Computed values

Co2Ga3 (space group P-3m1), (01-12) slab
functional: DFT-r2SCAN
surface energy: 1.56 J/m2

Au2I3Cl (space group P-1), (101) slab
functional: r2SCAN+rVV10
surface energy: 0.22 J/m2

La3Ni2B2N3 (space group I4/mmm)
functional: DFT-r2SCAN
bulk modulus: 153 GPa

Mn6NiPdN2 (space group P4/mmm)
functional: DFT-r2SCAN
volume: 12.1 Å³/atom